Q: What does rev-vdW-DF2//r²SCAN+rVV10 give for the reaction PH2C(CH3)3(g) → PHC(CH3)3* + H* (dissociative adsorption) at the two atoms of one dimer (bare As and bare As) on clean InAs(001) beta2(2x4) (the dimer is a top one, 2.96 nm² cell) (remark: r2SCAN+rVV10 missed its lab check on barriers)?
A: The apparent barrier referenced to separated reactants is 0.69 eV and the reverse barrier height with respect to an intermediate is 1.20 eV.

Q: What does r²SCAN on r²SCAN+rVV10 geometries give for an O atom (in C3H11AlNO3; bonded to 2 O) of the adsorbed product of the step O-AlH2(NMe3)* + O3 → O-AlH(NMe3)(OOOH)* (earlier: AlH3(NMe3) binds at O-H and loses H as H2) on α-cristobalite SiO$_2$(101) surface with 4.9 single silanol groups per nm² (coverage 0.61 per nm²) (remark: the product may have lower forms; less sure, as electrons probably drifted into a level that the hole pulls down)?
A: The O Bader charge (core-hole state, incl. hole charge) is 0.04 e and the increase in the adsorbate's Bader electron population with the core hole (an overestimate of the charge transfer) is 0.18.

Task: estimate the r²SCAN ΔSCF on r²SCAN+rVV10 geometries result for a Cl atom (bonded to Al of the surface; accepting an H bond from N) of reacted SiH2Cl2 (split into ClFH2Si (with F from the slab, with no bond to the surface) and Cl (on Al)) on AlN(10-10), with one F on each top Al and one H on each top N (coverage 1.08 per nm²) (remark: its lab check passed, but had no case like this; other products may be lower).
Answer: Cl 2p3/2 core-level binding energy (CLBE, from the surface's pre-adsorption vacuum level, aligned to one measured peak) 205.24 eV

Task: estimate the non-spin-polarized r²SCAN+rVV10//rev-vdW-DF2 in VASP result for the bond scission of adsorbed CFO that gives CF* and O* on platinum (111) (remark: the same calculation in rev-vdW-DF2 missed its lab check; these minima needn't be the lowest).
Answer: E$_{TS}$ − E$_{min}$, with min the local minimum just before the transition state 2.185 eV and transition-state energy relative to the local minimum just after it on the reaction path 1.119 eV

Task: estimate the r²SCAN with semicore states result for an O atom (bonded to 1 In and 2 Ga at 1.83 to 2.06 Å) in non-crystalline In–Ga–Zn oxide with [In]:[Ga]:[Zn] = 2:3:1 (defect-free, quenched sample 3) (remark: such values missed their lab check; a learned potential made the glass).
Answer: oxygen-17 quadrupolar coupling C_Q 5.21 MHz

Task: estimate the r²SCAN on r²SCAN+rVV10 geometries result for an O atom (in C2H6AlO; bonded to C and Al; accepting an H bond from O) of the adsorbed product of the step O-AlMe2* + H2O2 → O-AlMe(OMe)* + H2O (earlier: AlMe3 monomer binds at O-H and loses Me as CH4) on hydroxylated α-Al2O3(0001), with 15.3 bridging OH per nm² (coverage 0.73 per nm²) (remark: the product may have lower forms).
Answer: Bader charge on O in the ground state -1.37 e, O Bader charge (core-hole state, incl. hole charge) -0.77 e and increase in the adsorbate's Bader electron population with the core hole (an overestimate of the charge transfer) 0.12

Task: estimate the HISS result for an interfacial As dangling bond backed by two Ga and one Al, with H added, in Al$_2$O$_3$ on As-terminated GaAs(001) (1.0 Å into the GaAs from interface 2, the lower As-terminated (001) face of GaAs against Al2O3) (remark: one site in one model; a lower structure may be missing; not checked against measurements).
Answer: E$_b$ vs. free H atom (E$_F$ = E$_V$ of GaAs, positive when bound) 1.72 eV, E$_b$ vs. free H atom (E$_F$ = E$_v$ + E$_g$/2 in GaAs, > 0 if bound) 1.90 eV and BE w.r.t. free H atom (positive = bound, E$_F$ at GaAs CB edge) 1.99 eV

Q: What does DD-PBE0 on HSE06 geometries give for a defect pair of Ga-site Mn and Ga-site Cd in gallium mononitride (GaN) (charge 0, spin 3/2, about Cs symmetry, nucleus: Mn with 4 N at 1.79 to 1.94 Å, part of the defect and with the most spin) (remark: not checked against measurements; the sign means little, as η is near 1)?
A: The manganese-55 quadrupolar coupling constant is 70.2 MHz.

Q: What does rev-vdW-DF2 give for the reaction 1/2 [Cu(Me-amd)]2(g) + 1/2 H2(g) → Cu(s) + HMe-amd(g) (HMe-amd: N,N'-dimethylacetamidine, Me-amd: N,N'-dimethylacetamidinate) (remark: this method missed its lab check, putting depositions too far uphill)?
A: The reaction energy from total electronic energies is -0.70 eV, the thermodynamic driving force as ΔG of reaction at 200 °C, each gas at 1 bar is -0.76 eV, the thermodynamic driving force as ΔG of reaction at 300 °C, each gas at 1 bar is -0.79 eV and the thermodynamic driving force as ΔG of reaction at 400 °C, each gas at 1 bar is -0.82 eV.

Task: estimate the r²SCAN+rVV10 result for the reaction Si-H* + Ta(OEt)5 → Si-Ta(OEt)4* + EtOH (ligand exchange on a hydrogen-ended surface) on (2×1) dimer reconstruction of silicon (100) bearing one chemisorbed hydrogen atom on each dimer atom (1.18 nm² cell) (remark: not checked against measurements).
Answer: overall ΔE‡ including the desorption step (greatest rise from any state to any that follows it) 1.27 eV

Task: estimate the DFT-HSE06 result for Be on Si's site next to interstitial O in 4H-SiC (space group P63mc) (in its lowest form at each charge) (remark: its two charges lie on unlike sites or axes; not checked against measurements).
Answer: (−1/−2) CTL above the VBM 1.85 eV, ∂(ε(-1/-2) − E$_{VBM}$)/∂P -3 meV/GPa and pressure coefficient of E$_C$ − ε(-1/-2) 6 meV/GPa

Q: What does r²SCAN on HSE06 geometries give for a defect pair of an O-site vacancy and Ga-site Be in monoclinic gallium sesquioxide (charge 0, spin 1/2, on the Ga site with 4 O at a mean 1.84 Å and the O site with 3 Ga at a mean 1.91 Å, about Cs symmetry, nucleus: O with 3 Ga at 1.83 to 1.93 Å, 1.93 Å from the atom with the most spin, mean of 2 alike) (remark: this charge is never the stable one; in a test radical the isotropic part was over 25% off the all-electron value)?
A: The a$_{iso}$(¹⁷O) is -56.7 MHz and the uniaxial hyperfine constant b of the oxygen-17 nucleus (A∥ = a + 2b) is -3.37 MHz.

Task: estimate the TASK result for interstitial O near the interface of amorphous Al2O3 on bixbyite In2O3(001) (7.5 Å into the bixbyite In2O3 from interface 1, bonded to 1 In + 2 O at charge +2, bonded to 4 In at charge -2) (remark: one site in one model; not converged with the cell's size; the same calculation in HSE06 missed its lab check).
Answer: U_eff (q = +1) 0.53 eV

Task: estimate the LAK on r²SCAN geometries result for an In atom (neighbours O at 2.10, 2.17, 2.18 and 2.20 Å; H at 1.83 Å; nearest metal In at 3.25 Å; 1.83 Å from the defect) at an O vacancy holding one H (charge 0; as H on metal; the missing O was bonded to 3 In; nearest metals In at 2.0 Å, In at 2.3 Å, Zn at 2.8 Å, In at 2.8 Å and Zn at 3.2 Å) in amorphous In-Zn-O with In:Zn = 1:1 (remark: a learned potential made the glass; it may ionize in a larger cell; this form is never the stable one in HSE06).
Answer: site-projected s spin magnetisation (PAW sphere) -0.003 electrons, p component of the local spin magnetization in the PAW sphere -0.002 electrons and d contribution to the atomic spin moment inside the PAW sphere 0.004 electrons

Task: estimate the r²SCAN-D4//ωB97X-D3(BJ) result for the post-reaction complex of the silylation Co(CH$_2$CHCH$_2$)(CO)$_3$ + SiHCl$_3$ → Co(SiCl$_3$)(CO)$_3$ + CH$_3$CHCH$_2$ in the gas phase (singlet) (remark: not checked against measurements).
Answer: H − H(separated reactants) at 298 K -82.3 kJ/mol

Task: estimate the RPBE on r²SCAN geometries result for Si-site Ru in rhodium monosilicide (RhSi) (space group No. 62) (remark: not checked against measurements).
Answer: heat of solution of ruthenium (references: bulk Ru and bulk Si) 3.71 eV

Task: estimate the DFT-PBEsol result for the band of the antisymmetric N-C stretch of CH3 bonded to N (one mode per cell) at the reacting site after the step N-H* + Mo(NtBu)2(NMe2)2 → N-Mo(NtBu)2(NMe2)* + HNMe2 on β-Si$_3$N$_4$(0001) (NH$_2$: 6.0 nm⁻², NH: 6.0 nm⁻²) (1.5 nm² cell) (remark: not checked against measurements; the product may have lower forms; rough, from few k-points).
Answer: integrated IR absorption intensity per cell, summed over both in-plane polarisations 10 km/mol

Task: estimate the rev-vdW-DF2 result for the transition-state structure for B diffusing into Ti$_5$Si$_3$(0001) (Si/Ti termination) (2.1 B atoms/nm², between its most stable site on the surface and that up to 2.15 Å deep).
Answer: lower of the two B vibrational frequencies perpendicular to the path (host atoms fixed) 616 cm-1 and frequency ν of the stiffer of the two B vibrations perpendicular to the diffusion path, host held fixed 738 cm-1

Q: What does RPA@PBEsol//r²SCAN+rVV10 give for the reaction H(surface) + HBr(g) → Br(surface) + H2(g) on (2×1) Ge(100) with H on every dimer atom, one each, after 0.8 nm⁻² of the H is displaced by Br (1.28 nm² cell) (remark: r2SCAN+rVV10 missed its lab check on metals)?
A: The mean energy of reaction for building up this coverage from zero is -0.88 eV.

Task: estimate the optB86b-vdW on r²SCAN geometries result for Al on Si's site in NbSi2 (space group P6222) (rich limits set by the pure elements or spontaneous vacancies, ignoring other compounds) (remark: not checked against measurements).
Answer: dissolution energy of Al from bulk Al (Nb-rich) -0.59 eV and dissolution energy of Al from bulk Al (Si-rich) 0.21 eV

Task: estimate the r²SCAN+rVV10 result for the reaction F(g) → F(surface) on initially bare GaAs(110), after adsorbing 13.3 F per nm² (1.35 nm² cell) (remark: this method missed its lab check on metals; a rebuilt layer, which a real surface needn't reach).
Answer: mean energy of reaction for building up this coverage from zero -4.41 eV

Task: estimate the DFT-HSE06 result for a near-interface V_As in a pseudomorphic In$_{0.5}$Al$_{0.5}$As/In$_{0.5}$Ga$_{0.5}$As(001) heterostructure (5.1 Å into the In0.5Al0.5As from interface 1, at a site bonded to 2 Al + 2 In, Fermi level at the VBM of In0.5Ga0.5As, against grey As) (remark: one site in one model; the defect moves or rebonds away from this site; not converged with the cell's size; not checked against measurements).
Answer: ΔH$_f$ (q = -3) 6.50 eV

Task: estimate the rev-vdW-DF2 result for AlI adsorbed on Al/Cu-terminated η2-CuAl(001) (axes b < c < a) (remark: this method missed its lab check on binding energies).
Answer: harmonic Gibbs free energy of adsorption at 10 Pa and 200 °C -0.89 eV, harmonic Gibbs free energy of adsorption at 10 Pa and 300 °C -0.64 eV and harmonic Gibbs free energy of adsorption at 10 Pa and 400 °C -0.40 eV

Q: What does RPBE//r²SCAN+rVV10 give for initially unpassivated niobium (110) surface with oxygen adsorbed to an areal density of 13.0 atoms/nm² (0.92 nm² cell) (remark: r2SCAN+rVV10 missed its lab check on level shifts)?
A: The WF is 4.46 eV and the change in surface work function compared with the surface before modification is 0.08 eV.